{"compound": "ordered In₀.₂₅Al₀.₇₅P₀.₂₅As₀.₇₅", "space_group": "Pmm2", "system": "neutral antisite phosphorus on the indium sublattice, relative to the pure elements, supercell of 32 atoms", "method": "DFT-HSE06", "formation energy [eV]": 2.58}
{"compound": "TaTi5C4Si2", "space_group": "P-3m1", "system": "neutral Ti vacancy (site 3 of 3), 48-atom cell", "method": "DFT-r2SCAN", "density of states within about 0.4 eV of the Fermi level [states/eV per atom]": 0.333}
{"compound": "ordered In₀.₅Ga₀.₅P₀.₇₅As₀.₂₅(0 1 0) surface", "space_group": "Cm", "system": "10.1 Å slab", "method": "HISS", "electron affinity [eV]": 3.61}
{"compound": "AlScO₃(0 1 0) surface", "space_group": "P2₁/m", "system": "6.5 Å slab", "method": "r²SCAN+rVV10", "surface energy [J/m²]": 1.76}
{"compound": "VTi₃C₂P₂", "space_group": "P3m1", "system": "neutral antisite vanadium on the titanium sublattice (site 3 of 3), supercell size: 32 atoms", "method": "PBEsol+DMFT", "largest lasting moment of a d shell in the paramagnet [μB]": 0.169, "largest instantaneous moment of a d shell [μB]": 1.791}
{"compound": "ordered Hf₀.₅Ti₀.₅S₁.₂₅Se₀.₇₅", "space_group": "Pm", "system": "neutral sulfur vacancy (site 2 of 5), supercell size: 24 atoms", "method": "rVV10", "density of states within about 0.4 eV of the Fermi level [states/eV per atom]": 0.486}
{"compound": "PdTa₅", "space_group": "Cmmm", "method": "PET-MAD-S 1.6 (machine-learned potential)", "bulk modulus [GPa]": 173}
{"compound": "La2Mg5Si3", "space_group": "P4mm", "method": "DFT-r2SCAN", "volume [Å³ per atom]": 22.7}
{"compound": "GaSc₂YN", "space_group": "P4/mmm", "system": "neutral interstitial oxygen, supercell size: 30 atoms", "method": "DFT-PBEsol", "density of states within about 0.4 eV of the Fermi level [states/eV per atom]": 0.429}
{"compound": "LiAlP2S6", "system": "sheet", "method": "DFT-HSE06", "calculated widest gap near the Fermi level [eV]": 3.949, "calculated gap between filled and empty levels [eV]": 3.949}
{"compound": "Al₅CuIr₄(1 1 0) surface", "space_group": "P4/mmm", "system": "8.4 Å slab", "method": "DFT-PBEsol", "surface energy [J/m²]": 1.99}
{"compound": "CuSr₂P₂O₈(0 0 1) surface", "space_group": "C2/m", "system": "6.3 Å slab", "method": "DFT-r2SCAN", "remark": "not the ground state", "largest spin moment on one atom [μB]": 0.692}